- non-crystalline SiO2 with 4.1 surface OH groups per square nanometer, reaction O-H* + MoO2Cl2 → O-MoO2Cl* + HCl at a full inhibitor layer of (dimethylamino)dimethyl(3,3,3-trifluoropropyl)silane (bound by SiMe2(C2H4CF3)(NMe2) + H* → SiC5H10F3* + C2H7N; 2.1 per nm²), less one molecule per cell,, cell footprint 1.45 nm², gas pressure set to 10 Pa: transition-state theory on optB88-vdW//r2SCAN+rVV10 (remark: not checked against measurements; one patch of a glass that a learned potential made; the slab has a lower form; with estimated vibrations) log10 of the net rate per site in s⁻¹, ignoring competing reactions (250 °C) -1.8, log10 of the net rate per site in s⁻¹, ignoring competing reactions (400 °C) -1.8, log10 of the net rate per site in s⁻¹, ignoring competing reactions (550 °C) -1.7
- amorphous HfO2 with 6.7 OH per nm², reaction O-H* + Hf(NMe2)4 → O-Hf(NMe2)3* + HNMe2 (Hf(NMe2)4 = tetrakis(dimethylamido)hafnium) at a full inhibitor layer of dichlorodimethylsilane (bound by SiMe2Cl2 + H* → SiC2H6Cl* + HCl; 3.3 per nm²), less one molecule per cell,, 1.19 nm² cell, gas at 10 Pa: transition-state theory on HSE06-D3(BJ)//r2SCAN+rVV10 (remark: not checked against measurements; one patch of a glass that a learned potential made; the top may be a constrained point on the way into the layer; with estimated vibrations) log10 of the net rate per site in s⁻¹, ignoring competing reactions (150 °C) -3.0, log10 of the net rate per site in s⁻¹, ignoring competing reactions (250 °C) -3.7, log10 of the net rate per site in s⁻¹, ignoring competing reactions (350 °C) -4.2
- clean TiN (100) facet, reaction Ru(cymene)(chd) → Ru(chd)* + cymene* (Ru(cymene)(chd) = (1,3-cyclohexadiene)(p-cymene)ruthenium) at a full inhibitor layer of acetic acid (bound by AcOH → C2H3O2* + ½ H2; 5.6 per nm²), less one molecule per cell,, cell footprint 1.78 nm², gas pressure set to 10 Pa: transition-state theory on r2SCAN+rVV10 (remark: not checked against measurements; from a constrained structure, not a true saddle; the final products' energy is unknown; with estimated vibrations) log10 of the net rate per site in s⁻¹, ignoring competing reactions (150 °C) -50.2, log10 of the net rate per site in s⁻¹, ignoring competing reactions (250 °C) -41.1, log10 of the net rate per site in s⁻¹, ignoring competing reactions (350 °C) -34.9
- clean W(110) surface, reaction C7H18NO2Si* → C3H8N* + C4H10O2Si* at a full inhibitor layer of (3-aminopropyl)triethoxysilane (bound by APTES → SiC7H18NO2* + C2H5O*; 1.3 per nm²), lateral cell area: 1.48 nm²: transition-state theory on r2SCAN+rVV10 (remark: this method missed its lab check on layers' densities and losses; faster ways of decomposing weren't searched; the product can fall back, so it assumes a further step that takes 1 s; the products may lie far above their lowest places; with estimated vibrations) log10 of the net rate per site in s⁻¹, ignoring competing reactions (150 °C) -0.4, log10 of the net rate per site in s⁻¹, ignoring competing reactions (250 °C) -0.4, log10 of the net rate per site in s⁻¹, ignoring competing reactions (350 °C) -0.4, log10 of the net rate per site in s⁻¹, ignoring competing reactions (450 °C) -0.4
- bare Ru(0001), reaction Ru(tmm)(CO)3 → Ru(tmm)(CO)3* (between the inhibitors; Ru(tmm)(CO)3 = tricarbonyl(trimethylenemethane)ruthenium) at a full inhibitor layer of FC6H4NH2 (bound by FC6H4NH2 → C6H5NF* + ½ H2; 2.5 per nm²), less one molecule per cell,, 1.57 nm² cell, gas at 10 Pa: transition-state theory on r2SCAN+rVV10 (remark: not checked against measurements; from a constrained structure, not a true saddle; the top may be a constrained point on the way into the layer; with estimated vibrations) log10 of the net rate per site in s⁻¹, ignoring competing reactions (150 °C) -0.4, log10 of the net rate per site in s⁻¹, ignoring competing reactions (250 °C) -0.6, log10 of the net rate per site in s⁻¹, ignoring competing reactions (350 °C) -0.8